DFT results

* tantalum dioxychloride [P4/mmm, no. 123]: HSE06 computed smallest direct band-gap energy Eg,dir 3.94 eV
* sodium nickel fluoride [Pm-3m, no. 221]: HSE06 computed smallest direct band-gap energy Eg,dir 5.98 eV
* nickel chromium sulfide (NiCr2S4) [C2/m, no. 12]: r²SCAN+rVV10 computed smallest direct band-gap energy Eg,dir 0.40 eV
* NaScSe2 [P-3m1]: r²SCAN computed smallest direct band-gap energy Eg,dir 2.28 eV
* monoclinic strontium zinc tungstate: HSE06 computed smallest direct band-gap energy Eg,dir 4.77 eV, computed fundamental gap including spin–orbit effects 4.49 eV
* copper mercury sulfide (Cu2HgS2) [C2, no. 5]: HSE06 computed smallest direct band-gap energy Eg,dir 1.49 eV
* Mg2MnH7 [P42nm]: HSE06 computed smallest direct band-gap energy Eg,dir 4.00 eV
* LiMg2AlO4 [Cmmm]: HSE06 computed smallest direct band-gap energy Eg,dir 7.32 eV